reaction MoH2Cp2* → MoH2(cyclo[CCHCHCHCH])(Cp)* + H* on Mo(110) precovered with 1.7 (Cp) per nm², 1.75 nm² cell by optB88-vdW//rev-vdW-DF2 (remark: the same calculation in rev-vdW-DF2 missed its lab check on clean surfaces' barriers; an adsorbate's ring lies on the surface, and has nearly left its metal) -> intrinsic activation energy of the surface step, from the adsorbed reactant 1.00 eV
CHCHO* dissociation into HCO* and CH* on Ir(100) by r²SCAN+rVV10//rev-vdW-DF2 (remark: the same calculation in rev-vdW-DF2 missed its lab check) -> intrinsic activation energy of the surface step, from the adsorbed reactant 1.11 eV
the reaction NH3* → NH2* + H* on Al-terminated D023-ZrAl3(110) by r²SCAN+rVV10//rev-vdW-DF2 (remark: the same calculation in rev-vdW-DF2 missed its lab check) -> intrinsic activation energy of the surface step, from the adsorbed reactant 1.16 eV, transition-state energy relative to the gas-phase reactant 0.13 eV
SiH3CH3(ads) → CH3(ads) + SiH3(ads) on the Si-terminated (110) surface of Mo3Si at a CO precoverage of 3.0 nm⁻², 1.35 nm² cell by RPBE//rev-vdW-DF2 -> intrinsic activation energy of the surface step, from the adsorbed reactant 0.97 eV, activation energy of the reverse reaction from the separately adsorbed products 0.75 eV, transition-state energy relative to the gas-phase reactant 0.27 eV, change in transition-state energy from the clean surface, with both energies relative to the gas 0.03 eV
SiH3Cl* dissociation to SiH3* + Cl* on the (111) face of Si-terminated NiSi2 carrying 7.8 CO per nm², 1.15 nm² cell by RPBE//rev-vdW-DF2 (remark: the surface itself rearranges; the layer rearranges into a lower form than its reference; an adsorbed state may be short-lived; the layer has a lower arrangement that the search missed; counts from the reactant's rearranged layer; the top may be too high, as its layer is in a higher form than the reactant's; the layer is metastable; the reactant is unbound in this method, so this means little) -> intrinsic activation energy of the surface step, from the adsorbed reactant 1.24 eV
reaction Ru(cymene)(chd)* → Ru(cyclo[CH2CHCHCHCHCH])(cymene)* + H* on Ru(0001) precovered with 5.0 O per nm², 1.59 nm² cell, chd: 1,3-cyclohexadiene, cymene: p-cymene by RPBE//rev-vdW-DF2 (remark: the reactant is unbound in this method, so this means little) -> intrinsic activation energy of the surface step, from the adsorbed reactant 1.11 eV
CF2CCHCCF* → CCCHCCF2* + F* step on a θ-CuAl2(101) slab with mixed Al/Cu termination by RPBE//rev-vdW-DF2 (remark: the surface itself rearranges) -> intrinsic activation energy of the surface step, from the adsorbed reactant 0.76 eV, transition-state energy relative to the gas-phase reactant -1.75 eV
reaction Hf(NH3)CpCl* → Hf(HCl)(NH2)(Cp)* on Hf/N-terminated HfN(100) by r²SCAN+rVV10//rev-vdW-DF2 (remark: the same calculation in rev-vdW-DF2 missed its lab check; only an estimate, as no saddle converged; a reactant or product has no intact minimum) -> intrinsic activation energy of the surface step, from the adsorbed reactant 1.93 eV